First-principles data

Formula, Symmetry, System, Method, Remark, Result
m-hafnium(IV) oxide, -, "N–Nb defect pair (N_{O}–Nb_{Hf}), charge 0, on the O site with 4 Hf at 2.14 to 2.25 Å, atom: Hf with 6 O at 2.04 to 2.25 Å and 1 N at 2.19 Å, 2.2 Å from the defect", r²SCAN ΔSCF, "such values missed their lab check, which had only other elements; the frozen core may make Hf's shifts 10 to 20% too large", Hf 4f BE shift vs. pristine crystal -0.29 eV; initial-state contribution to the Hf 4f core-level shift relative to the perfect crystal -0.18 eV; ΔE_B(Hf 4f) due to final-state effects (vs. the pristine host) -0.11 eV
α-cristobalite SiO2(101) with 4.9 single silanols per nm², -, "reaction O-SiMe(OMe)2* + H2O → O-SiMe(OH)(OMe)* + MeOH (co-reactant's ligand exchange; following O-H* + SiMe(OMe)3 → O-SiMe(OMe)2* + MeOH; the grafted Si is bonded to one O of the surface), 1.63 nm² cell", HSE06-D3(BJ)//r²SCAN+rVV10 with a CCSD(T) cluster correction, r2SCAN+rVV10 missed its lab check on barriers; a higher saddle may lie on the way, "E_a (from the adsorbed state) 1.43 eV; transition-state energy relative to the separated reactants 0.74 eV; reverse activation barrier E_a,r with respect to the adsorbed products 1.41 eV"
bare wurtzite ZnO(10-10), -, "ordered monolayer of the phosphonic acid C10H6F17O3P (R-PO(OH)2 → RPO3H* + H*, R = 1H,1H,2H,2H-perfluorodecyl, H* on a surface anion), 2.98 molecules per nm², 1 per cell", rev-vdW-DF2, -, n(gauche) for the tail bonds 0 per cell; average number of bonds to the surface 2 per molecule; mean bonding distance between oxygen in the molecule and zinc in the surface 1.96 Å
"bare NiSi(010), in the setting Pnma, whose b is the shortest axis", -, "surface Si atom (bonded to 6 Ni and Si, and to Ti of the adsorbate; 1.4 Å below the adsorbate-free surface's top heavy atom) beside reacted TiI4 (split into I2Ti (on Ni and Si), I (on Si) and I (on Ni)), coverage 0.89 per nm²", r²SCAN ΔSCF on r²SCAN+rVV10 geometries, "its lab check passed, but had no case like this; the thin slab distorts; the surface is metastable, as it has a lower form; other products may be lower", "Si 2p3/2 core-level binding energy (CLBE, Fermi-level reference, aligned to one measured peak) 99.48 eV; E_B(Si 2p3/2) − E_B(substrate Si 2p3/2) -0.09 eV; initial-state part of BE(Si 2p3/2) − BE(substrate Si 2p3/2) -0.11 eV; final-state contribution to the Si 2p3/2 core-level shift relative to the substrate peak 0.02 eV"
"Li-P codoped zincblende AlN with 8.33% and 8.33% of the cations replaced, respectively", -, "stress-free, one quasi-random Al40Li4P4N48 cell", r²SCAN+rVV10, not checked against measurements, ΔE relative to wurtzite -37.5 meV per formula unit
interstitial chlorine in amorphous indium gallium zinc oxide (In:Ga:Zn = 2:3:1), -, "at a site where it rests at charge -1 as a chloride ion, with Cl bonded to In at 2.57 Å, In at 2.65 Å, In at 2.76 Å, Fermi level at the conduction band minimum, against ½Cl2", DD-PBE0, a learned potential made the glass; not checked against measurements; one site in one model, ΔE_f (charge -1) -1.36 eV
the reaction Al(CH3CH(CH2)CH3)2(Cp)* → Al(CH3CH(CH2)CH3)(Cp)* + CH3CH(CH2)CH3* on Al/Rh-terminated RhAl(110), -, -, harmonic transition-state theory on RPBE//rev-vdW-DF2, "an adsorbate's ring lies on the surface, and has nearly left its metal", "log10 of the forward rate constant in s⁻¹ at 200 °C 8.1; log10 of the forward rate constant in s⁻¹ at 300 °C 8.8; log10 of the forward rate constant in s⁻¹ at 400 °C 9.3; log₁₀(k_−1/s⁻¹), reverse step, per site with θ = 1 for each reacting adsorbate, T = 300 °C 5.0"
amorphous ternary oxide containing indium and zinc in a mole ratio of 5 to 1, -, "O atom (bonded to 2 In and 1 Zn; 2.90 Å from the defect) at an O vacancy holding one H (charge +1; as H on metal; the missing O was bonded to 2 In and 2 Zn; nearest metals Zn at 1.9 Å, In at 2.2 Å, In at 2.3 Å, Zn at 2.7 Å and In at 3.8 Å)", r2SCAN, "not checked against measurements; a learned potential made the glass; without the cell's charged background, about 0.2 eV higher per unit of positive charge; with the core hole its sign may differ", initial-state O 1s binding energy relative to the average for oxygen in the defect-free film -0.42 eV; initial-state chemical shift of the O 1s XPS binding energy from the same atom's defect-free value 0.09 eV
S3 Se1 Zn4, No. 215, "Au on the Zn site, an ordered alloy, with the pure elements as reservoirs", HSE06, not checked against measurements, midgap formation energy 2.58 eV; preferred defect charge q with the electron chemical potential at mid-gap -1 e; defect formation energy at the valence band maximum (q = +1) 2.84 eV; defect formation energy at the valence band maximum (q = 0) 3.10 eV; defect formation energy at the valence band maximum (q = -1) 4.10 eV
rutile titanium(IV) oxide, No. 136, "Al–Ga defect pair (Al_{Ti}–Ga_{Ti}), charge -1, spin 1/2, about C1 symmetry, nucleus: O with 1 Al at 1.96 Å, 1 Ga at 2.06 Å and 1 Ti at 2.19 Å, with the most spin", r²SCAN on HSE06 geometries, this charge is never the stable one, eQV_zz/h at the ¹⁷O nucleus -12.1 MHz; site spin magnetisation (Voronoi-cell integration) 0.795 electrons
Al3 Hf1, No. 139, "suspended (112)-oriented film, 0.7 nm in thickness,, D022 structure, 3 atomic layers", PBEsol on rescaled r²SCAN geometries, this method missed its lab check on elements' work functions, work function 4.12 eV
"rearranged form of amorphous Al2O3 with F, then modified (O replaced by 2 F: 5.4 per nm²)", -, "recoil ejection of AlF from the surface, kick along the outward normal to the group AlF as a whole with ligands that it shared with its neighbours, which has 1 Al-O, 3 Al-F and 1 F-Al bonds to the surface and whose Al lies 2.14 Å below the highest atom, 1.11 nm² cell at 0 K", PBEsol on r²SCAN geometries, not checked against measurements; a learned potential made the glass, "E_removal (neutral AlF to infinite separation, unrelaxed) 13.10 eV"